{"compound": "ordered Mg₀.₅Cd₀.₅Te", "space_group": "No. 160", "method": "r2SCAN+rVV10", "average linear thermal expansion coefficient at 100 K [10⁻⁶/K]": 1.5, "average linear thermal expansion coefficient at 200 K [10⁻⁶/K]": 4.2, "average linear thermal expansion coefficient at 300 K [10⁻⁶/K]": 4.9, "average linear thermal expansion coefficient at 400 K [10⁻⁶/K]": 5.1, "average linear thermal expansion coefficient at 500 K [10⁻⁶/K]": 5.3, "average linear thermal expansion coefficient at 700 K [10⁻⁶/K]": 5.4}
{"compound": "alpha-zirconium", "space_group": "No. 194", "method": "DFT (r2SCAN)", "average linear thermal expansion coefficient at 1000 K [10⁻⁶/K]": 6.5, "average linear thermal expansion coefficient at 1300 K [10⁻⁶/K]": 6.6}
{"compound": "Ta2GaC MAX phase", "space_group": "P63/mmc", "method": "DFT (r2SCAN)", "average linear thermal expansion coefficient at 100 K [10⁻⁶/K]": 4.2, "average linear thermal expansion coefficient at 200 K [10⁻⁶/K]": 6.0, "average linear thermal expansion coefficient at 300 K [10⁻⁶/K]": 6.7, "average linear thermal expansion coefficient at 400 K [10⁻⁶/K]": 7.1, "average linear thermal expansion coefficient at 500 K [10⁻⁶/K]": 7.4, "average linear thermal expansion coefficient at 700 K [10⁻⁶/K]": 7.7}
{"compound": "InCd₂AgS₄", "space_group": "No. 121", "method": "r2SCAN+rVV10", "average linear thermal expansion coefficient at 1300 K [10⁻⁶/K]": 4.0}
{"compound": "TiZrAs", "space_group": "No. 139", "method": "DFT (r2SCAN)", "average linear thermal expansion coefficient at 1000 K [10⁻⁶/K]": 8.8, "average linear thermal expansion coefficient at 1300 K [10⁻⁶/K]": 8.9}
{"compound": "L12 Pd₃Fe", "method": "DFT (r2SCAN)", "average linear thermal expansion coefficient at 100 K [10⁻⁶/K]": 9.5, "average linear thermal expansion coefficient at 200 K [10⁻⁶/K]": 12.4, "average linear thermal expansion coefficient at 300 K [10⁻⁶/K]": 13.1, "average linear thermal expansion coefficient at 400 K [10⁻⁶/K]": 13.4, "average linear thermal expansion coefficient at 500 K [10⁻⁶/K]": 13.5, "average linear thermal expansion coefficient at 700 K [10⁻⁶/K]": 13.6}
{"compound": "cristobalite-type boron arsenate", "method": "DFT (r2SCAN)", "average linear thermal expansion coefficient at 100 K [10⁻⁶/K]": 1.3, "average linear thermal expansion coefficient at 200 K [10⁻⁶/K]": 3.5, "average linear thermal expansion coefficient at 300 K [10⁻⁶/K]": 5.2, "average linear thermal expansion coefficient at 400 K [10⁻⁶/K]": 6.3, "average linear thermal expansion coefficient at 500 K [10⁻⁶/K]": 7.0, "average linear thermal expansion coefficient at 700 K [10⁻⁶/K]": 7.8}
{"compound": "cubic barium difluoride", "method": "DFT (r2SCAN)", "average linear thermal expansion coefficient at 1000 K [10⁻⁶/K]": 19.2}
{"compound": "AgGaSeS", "space_group": "I212121", "method": "DFT (r2SCAN)", "average linear thermal expansion coefficient at 200 K [10⁻⁶/K]": 5.4, "average linear thermal expansion coefficient at 300 K [10⁻⁶/K]": 6.3, "average linear thermal expansion coefficient at 400 K [10⁻⁶/K]": 6.7, "average linear thermal expansion coefficient at 500 K [10⁻⁶/K]": 6.9, "average linear thermal expansion coefficient at 700 K [10⁻⁶/K]": 7.0}
{"compound": "Co₇Ti₄Ge₆", "space_group": "No. 229", "method": "DFT (r2SCAN)", "average linear thermal expansion coefficient at 100 K [10⁻⁶/K]": 5.6, "average linear thermal expansion coefficient at 200 K [10⁻⁶/K]": 9.1, "average linear thermal expansion coefficient at 300 K [10⁻⁶/K]": 10.2, "average linear thermal expansion coefficient at 400 K [10⁻⁶/K]": 10.5, "average linear thermal expansion coefficient at 500 K [10⁻⁶/K]": 10.7, "average linear thermal expansion coefficient at 700 K [10⁻⁶/K]": 10.9}
{"compound": "IrCo₇", "space_group": "No. 225", "method": "DFT (r2SCAN)", "average linear thermal expansion coefficient at 1000 K [10⁻⁶/K]": 8.0, "average linear thermal expansion coefficient at 1300 K [10⁻⁶/K]": 7.8}
{"compound": "LaCrO3", "space_group": "R-3c", "method": "r2SCAN+U", "average linear thermal expansion coefficient at 100 K [10⁻⁶/K]": 3.7, "average linear thermal expansion coefficient at 200 K [10⁻⁶/K]": 6.3, "average linear thermal expansion coefficient at 300 K [10⁻⁶/K]": 7.7, "average linear thermal expansion coefficient at 400 K [10⁻⁶/K]": 8.4, "average linear thermal expansion coefficient at 500 K [10⁻⁶/K]": 8.9, "average linear thermal expansion coefficient at 700 K [10⁻⁶/K]": 9.3, "lab value": "linear thermal expansion coefficient 9.5 10⁻⁶/K (rhombohedral, ceramic, above the 240-290 C phase transition)"}
{"compound": "PtS", "space_group": "P42/mmc", "method": "DFT (r2SCAN)", "average linear thermal expansion coefficient at 1300 K [10⁻⁶/K]": 5.1}
{"compound": "chalcopyrite copper aluminum selenide", "space_group": "No. 122", "method": "DFT (r2SCAN)", "average linear thermal expansion coefficient at 1000 K [10⁻⁶/K]": 9.7, "average linear thermal expansion coefficient at 1300 K [10⁻⁶/K]": 9.8}
{"compound": "Al₃Ca₃SbSi₂O₁₄", "space_group": "No. 150", "method": "DFT (r2SCAN)", "average linear thermal expansion coefficient at 100 K [10⁻⁶/K]": 3.8, "average linear thermal expansion coefficient at 200 K [10⁻⁶/K]": 6.1, "average linear thermal expansion coefficient at 300 K [10⁻⁶/K]": 7.4, "average linear thermal expansion coefficient at 400 K [10⁻⁶/K]": 8.2, "average linear thermal expansion coefficient at 500 K [10⁻⁶/K]": 8.7, "average linear thermal expansion coefficient at 700 K [10⁻⁶/K]": 9.1}
{"compound": "Ta₅B₆", "space_group": "No. 65", "method": "DFT (r2SCAN)", "average linear thermal expansion coefficient at 100 K [10⁻⁶/K]": 2.2, "average linear thermal expansion coefficient at 200 K [10⁻⁶/K]": 4.0, "average linear thermal expansion coefficient at 300 K [10⁻⁶/K]": 5.1, "average linear thermal expansion coefficient at 400 K [10⁻⁶/K]": 5.8, "average linear thermal expansion coefficient at 500 K [10⁻⁶/K]": 6.2, "average linear thermal expansion coefficient at 700 K [10⁻⁶/K]": 6.6}